With r²SCAN+rVV10, we obtain for M'-type yttrium orthotantalate a max. AOFM for longitudinal acoustic waves of 1.03 10⁻¹⁵ s³/kg, a maximum n⁷p²/(ρv) for Brillouin scattering of 76.0 10⁻⁹ m² s/kg, a pressure derivative of the average refractive index (dn/dP) of 1.93 10⁻³ per GPa and a maximum stress-optic constant C of 4.33 per TPa.
With r2SCAN, we obtain for SnAlZr4C2 [P-6m2, hexagonal] a magnetic moment of 0.00 μ_B/atom.
With AMSET without the carriers' screening of phonons (r²SCAN's bands fitted to HSE06's, with spin-orbit coupling), we obtain for Al2SiTe [I-42d] an AMSET-calculated hole mobility μh at 600 K of 57 cm2/V·s, an AMSET power factor S²σ at optimal hole doping at 600 K of 32.8 μW/(cm K²), a S (AMSET, p = 10¹⁹ cm⁻³, T = 600 K) of 394 μV K⁻¹, a figure of merit zT at 600 K and optimal hole doping, using an assumed value of κl of 0.89, an AMSET-calculated p-type mobility at 600 K along the axis with the second-highest mobility of 61 cm2/V·s and a 1/τ_POP (holes, pure crystal, 600 K) of 47.5 per ps.
Calculations on Ti7Fe9O24 [P1, triclinic] with r²SCAN+U, with HSE06's ε∞ yield an ε(0) of 22.3.
With r2SCAN, we obtain for D022 Ga3Hf a resistivity ρ at 300 K of 11.6 μΩ-cm.
Calculations on ThRhSb [F-43m] with Boltzmann equation in r²SCAN yield a wave-like tunneling fraction of the lattice thermal conductivity at 300 K from the Boltzmann transport equation with r2SCAN of 2.55 %, a ratio of maximum to minimum directional lattice thermal conductivity at 300 K from the Boltzmann transport equation with the r2SCAN functional of 1.00, a lattice thermal conductivity along the least conductive direction at 300 K (BTE, r2SCAN) of 3.80 W m-1 K-1, a mean ratio of phonon line width to phonon frequency at 300 K (DFT-BTE, r2SCAN) of 1.54 % and a r2SCAN direction-averaged lattice thermal conductivity κL at 300 K of 3.8 W m-1 K-1.
Calculations on Mg5Se4S [Immm, orthorhombic] with r²SCAN's bands fitted to HSE06's (with spin-orbit coupling) yield a HSE06 band gap of the underlying bands, including spin–orbit coupling of 2.64 eV.
With r2SCAN, we obtain for Ti4CN [P21/c] a formation energy of -1.11 eV per atom.
With AMSET without the carriers' screening of phonons (r²SCAN's bands fitted to HSE06's, with spin-orbit coupling), we obtain for Bi(N3)3 (bismuth(III) azide) [P-1, triclinic] an AMSET-calculated hole mobility μh at 900 K of 1 cm2/V·s, an AMSET power factor S²σ at optimal hole doping at 900 K of 1.3 μW/(cm K²), a S (AMSET, p = 10¹⁹ cm⁻³, T = 900 K) of 474 μV K⁻¹, a figure of merit zT at 900 K and optimal hole doping, using an assumed value of κl of 0.11, an AMSET-calculated p-type mobility at 900 K along the axis with the second-highest mobility of 1 cm2/V·s and a 1/τ_POP (holes, pure crystal, 900 K) of 1249.1 per ps.
Calculations on AsTe2Se6 [C2/m, monoclinic] with vdW-DF-cx yield a magnetic moment of 0.00 μ_B/atom.
Calculations on alpha-AgGaO2 [R-3m] with r2SCAN yield a magnetic moment of 0.00 μ_B/atom.
With r²SCAN+rVV10, we obtain for the (100) surface plane of TeSe5 [C2, monoclinic] a specific surface energy of 0.19 J m⁻².
Calculations on the (301) surface plane of AuSc3O [I4/mcm, tetragonal] with r²SCAN+rVV10 yield a specific surface energy of 1.88 J m⁻².
Calculations on the (110) surface plane of Al3Ba2Ge [Pmm2, orthorhombic] with r2SCAN yield a specific surface energy of 0.77 J m⁻².
Calculations on monoclinic double perovskite strontium yttrium niobate with r2SCAN yield a BTE-calculated LTC along the a axis at 300 K using r2SCAN of 2.79 W m-1 K-1, a lattice thermal cond. κ_latt ∥ b (T = 300 K, r2SCAN, Boltzmann eq.) of 2.72 W m-1 K-1, a c-axis lattice thermal conductivity at 300 K from the Boltzmann transport equation with r2SCAN of 2.85 W m-1 K-1, a thermal-conductivity-weighted median phonon mean free path at 300 K from r2SCAN BTE calculations of 24.0 nm, a κL (avg., isotopically pure, 300 K, r2SCAN-BTE) of 2.84 W m-1 K-1 and a 4-phonon to total scattering rate ratio for heat-carrying modes (phonon BTE, r2SCAN, 300 K) of 11.0 %.
Calculations on the (11-1) surface of GaSbO4 [P21/c] with r2SCAN yield an IP of 8.11 eV.
Calculations on RbIF4 [I4/mcm, tetragonal] with r²SCAN+rVV10 yield an atomic volume of 20.4 A^3/atom.
With r²SCAN, for the best-conducting or the mean polarisation, we obtain for HgHf2 [I4/mmm, tetragonal] (remark: above a zero of ε1 at 0.86 eV that is too damped to count) a lowest plasmon resonance energy (max-conductivity or avg. polarization) of 13.66 eV.
Calculations on Ca2VO3 [P-3m1] with r²SCAN+U yield a phonon mean free path at 50% cumulative lattice thermal conductivity at 300 K (BTE, r2SCAN+U) of 33.2 nm and a 4-phonon to total scattering rate ratio τ_4ph⁻¹/τ_tot⁻¹ for heat-carrying modes (phonon BTE, r2SCAN+U, 300 K) of 7.0 %.
Calculations on PuSr3O6 [R-3, rhombohedral] with r2SCAN yield a mass density of 5.79 g cm⁻³, a formation energy ΔEcp relative to the most competing phases of -20 meV atom⁻¹ and an E_coh of 5.64 eV per atom.
With GW (G0W0 from r²SCAN), we obtain for MgS (magnesium monosulfide) [F-43m, cubic] a calculated VBM–CBM gap of 5.55 eV.
Calculations on Y6As5 [C2/m, monoclinic] with r2SCAN yield an atomic volume of 26.3 A^3/atom.
Calculations on InMg2CuS4 [I-42m, tetragonal] with HSE06 yield a calculated VBM–CBM gap of 2.41 eV.
With anisotropic Eliashberg theory in PBEsol, we obtain for Ti6O [P-31c] a superconducting transition temperature from anisotropic Eliashberg theory of 1.0 K.